DFT results

Compound	Symmetry	System	Theory	Ionization energy [eV]
GeSiO4	P21/c	(001) surface, 9.4 Å film	rev-vdW-DF2	7.35